Relaxed structures from a DFT study of La on Zr's site next to interstitial H in HfZrO4 (Pc)

They can include metastable forms and reference structures, such as a clean host or a free molecule. Learned potentials proposed many of the starting structures, and made any amorphous part.

A periodic cell (HHf24LaO96Zr23, charge -2), relaxed in r2SCAN:
145
Lattice="-5.2808 -10.1022 5.078 -5.2348 5.0511 -10.1561 5.2962 -5.0511 -10.1561" pbc="T T T"
Zr -0.114 -1.183 -17.773
O -1.375 -4.848 -16.482
O -1.365 0.166 -16.489
O -0.675 -2.194 -15.928
Hf -2.439 -6.197 -15.222
Hf 0.225 -3.875 -15.233
Hf -2.417 -1.174 -15.227
O -1.138 -4.865 -13.972
O -3.829 -0.205 -13.977
O -1.17 0.193 -13.965
O -3.747 -5.211 -13.944
O -4.536 -7.959 -13.431
O -1.906 -7.21 -13.401
O 0.731 -2.889 -13.404
O -1.878 -2.152 -13.411
O -4.452 -2.883 -13.261
Zr -2.758 -8.924 -12.703
Zr -5.338 -6.272 -12.667
Zr -0.095 -6.241 -12.712
Zr -2.708 -3.862 -12.683
Zr 2.523 -3.869 -12.689
Zr -0.1 -1.172 -12.693
Zr -2.768 1.152 -12.697
O -4.009 -10.307 -11.415
O -1.398 -9.903 -11.403
O -3.946 -5.259 -11.42
O 1.271 -5.242 -11.423
O -1.318 -4.858 -11.431
O 3.888 -4.865 -11.407
O -3.979 -0.224 -11.41
O -1.371 0.192 -11.416
O -6.502 -4.972 -11.31
O -3.338 -7.907 -10.905
O -5.973 -7.318 -10.855
O -0.677 -7.24 -10.899
O 1.943 -2.856 -10.868
O -0.678 -2.172 -10.861
O -3.317 2.184 -10.867
O -3.265 -2.909 -10.773
O -5.926 -2.217 -10.834
Hf -5.05 -8.949 -10.151
Hf 0.199 -8.917 -10.151
Hf -2.42 -6.22 -10.209
Hf 2.844 -6.242 -10.153
Hf 0.218 -3.86 -10.171
Hf -2.432 -1.169 -10.151
Hf -2.415 -11.281 -10.147
Hf -5.027 -3.922 -10.141
Hf -5.032 1.183 -10.136
O -3.793 -10.287 -8.89
O -1.166 -9.91 -8.872
O -3.817 -5.253 -8.907
O 1.465 -5.215 -8.921
O 4.083 -4.854 -8.883
O -1.208 -4.827 -8.936
O -3.826 -0.191 -8.881
O -6.459 0.202 -8.879
O -1.219 0.227 -8.884
O -6.454 -4.858 -8.848
O -1.929 -7.219 -8.46
O 0.762 -7.901 -8.416
O -1.923 -12.274 -8.347
O -4.556 -7.938 -8.35
O -7.201 -7.233 -8.324
O 3.33 -7.212 -8.302
O -4.563 -2.887 -8.311
O 0.688 -2.907 -8.305
O -7.187 -2.13 -8.282
O -1.921 -2.13 -8.31
O -4.562 2.153 -8.29
Zr -0.126 -6.206 -7.721
Zr -2.778 -3.842 -7.654
Zr -0.138 -11.268 -7.553
Zr -2.735 -8.892 -7.608
Zr 2.461 -8.931 -7.594
Zr -5.413 -6.25 -7.608
Zr 2.498 -3.874 -7.602
Zr -8.043 -3.84 -7.621
Zr -5.421 -1.176 -7.605
Zr -0.115 -1.154 -7.612
Zr -2.764 1.185 -7.6
O -4.028 -10.268 -6.362
O 1.228 -5.254 -6.354
O -4.031 -5.212 -6.384
O -1.369 -4.842 -6.387
O 1.199 -10.243 -6.305
O -1.449 -9.934 -6.313
O -9.276 -5.243 -6.318
O -6.664 -4.844 -6.324
O -4.027 -0.187 -6.328
O -1.401 0.18 -6.321
O -0.744 -7.325 -6.16
O -0.728 -12.317 -5.772
O -3.379 -7.871 -5.837
O -6 -7.235 -5.806
O -8.597 -2.85 -5.757
O -3.328 -2.868 -5.789
O 1.929 -2.889 -5.75
O -5.958 -2.17 -5.757
O -0.707 -2.201 -5.756
O -3.328 2.185 -5.759
O 1.89 -7.893 -5.731
Hf -2.399 -6.196 -5.201
Hf 0.185 -13.988 -5.092
Hf -5.092 -8.936 -5.094
Hf -7.719 -6.216 -5.085
Hf -5.076 -3.875 -5.1
Hf 0.193 -3.881 -5.084
Hf -2.435 -1.193 -5.068
Hf -2.454 -11.277 -5.042
Hf 0.094 -8.758 -4.95
O -3.931 -10.363 -3.862
O -1.404 -7.414 -3.887
O -3.816 -5.285 -3.86
O -1.074 -10.083 -3.846
O -9.107 -5.25 -3.81
O -6.471 -4.843 -3.817
O -1.254 -4.849 -3.832
O -3.819 -0.194 -3.811
O -1.211 0.161 -3.784
O -4.671 -7.848 -3.352
O -4.557 -2.91 -3.276
O -1.959 -12.283 -3.214
O -7.257 -7.182 -3.24
O 0.68 -2.912 -3.236
O -1.939 -2.18 -3.226
Zr -5.448 -6.209 -2.551
Zr -2.787 -3.913 -2.551
La -2.675 -8.743 -2.474
Zr -0.261 -6.217 -2.495
Zr -0.145 -1.199 -2.509
H -2.317 -6.458 -2.055
O -4.079 -5.194 -1.252
O -4.077 -10.337 -1.168
O -1.289 -4.684 -1.219
O -5.983 -7.253 -0.724
O -3.337 -2.856 -0.73
O -0.668 -2.125 -0.626
O -3.388 -7.921 -0.338
Hf -2.459 -11.291 0.026
Hf -2.441 -6.18 -0.039
Hf -5.11 -8.937 0.072
O -3.854 -10.323 1.319
O -3.851 -5.25 1.274
O -4.662 -7.99 1.971
